First-principles data

Q: What does r2SCAN+U give for Fe2WO6 (space group Pbcn) (at 600 K)?
A: The frequency below which heat is carried in 100 nm grains (50%) is 75 cm-1 and the frequency below which heat is carried in 100 nm grains (90%) is 266 cm-1.

Q: What does r2SCAN+rVV10 give for Br₃In (space group C2/m, #12) (T/K = 600)?
A: The lattice thermal conductivity within one 100 nm grain (a) is 0.89 W/(m K), the lattice thermal conductivity within one 100 nm grain (b) is 0.86 W/(m K) and the lattice thermal conductivity within one 100 nm grain (c) is 0.34 W/(m K).

Task: estimate the HSE06 + spin-orbit coupling result for holes in AlAsO4 (space group I-4) (remark: The holes are so heavy that they may hop rather than move in bands, which the calculation assumes).
Answer: Seebeck coefficient at 900 K (doping 1e+18 per cm³) 941 μV/K, Seebeck coefficient at 900 K (doping 1e+19 per cm³) 743 μV/K, Seebeck coefficient at 900 K (doping 1e+20 per cm³) 544 μV/K and Seebeck coefficient at 900 K (doping 1e+21 per cm³) 345 μV/K

Q: What does HSE06 + spin-orbit coupling give for Se₃Ta (space group P2₁/m, #11)?
A: The undoped Seebeck coefficient (best conducting, 300 K) is 64 μV/K, the undoped Seebeck coefficient (best conducting, 600 K) is 19 μV/K, the undoped Seebeck coefficient (best conducting, 900 K) is -7 μV/K, the undoped Seebeck coefficient (second, 300 K) is -61 μV/K, the undoped Seebeck coefficient (second, 600 K) is -51 μV/K and the undoped Seebeck coefficient (second, 900 K) is -36 μV/K.

Q: What does r2SCAN+rVV10 give for PtGe2Te2S2 (space group C2/m) (at 600 K)?
A: The lattice thermal conductivity is 5.1 W/(m K), the isotopically pure lattice thermal conductivity is 5.2 W/(m K), the lattice thermal conductivity in 100 nm grains is 3.3 W/(m K), the lattice thermal diffusivity is 3.0 mm²/s, the isochoric heat capacity is 1.72 MJ/(m³ K) and the heat capacity weighted anharmonic linewidth percent of frequency is 1.7.

Task: estimate the DFT (r2SCAN) result for F₆GeK₂ (space group P6₃mc, #186).
Answer: electron Frohlich coupling 5.49, electron polaron binding 213 meV, electron polaron mass 3.4 m_e, hole Frohlich coupling 19.0 and mean longitudinal polar phonon 36 meV

Q: What does DFT (r2SCAN) give for half-Heusler HoNiSb?
A: The elastic constant (C11) is 213 GPa, the elastic constant (C12) is 47.3 GPa and the elastic constant (C44) is 55.3 GPa.

Task: estimate the r2SCAN + spin-orbit coupling result for holes in Ag2InGaTe4 (space group I-4) (remark: The undoped crystal's own electrons and holes change the coefficient by 10 μV/K or more up to 10¹⁸ per cm³ at 600 K and up to 10¹⁹ at 900 K, and the second set's often at heavier doping and lower temperature too. Those values hang on the gap, and on giving electrons and holes the same relaxation time. r2SCAN usually makes a gap too narrow. HSE06 gives these bands a gap of 0.93 eV).
Answer: Seebeck coefficient at 600 K (doping 1e+18 per cm³) 529 μV/K, Seebeck coefficient at 600 K (doping 1e+19 per cm³) 350 μV/K, Seebeck coefficient at 600 K (doping 1e+20 per cm³) 176 μV/K and Seebeck coefficient at 600 K (doping 1e+21 per cm³) 64 μV/K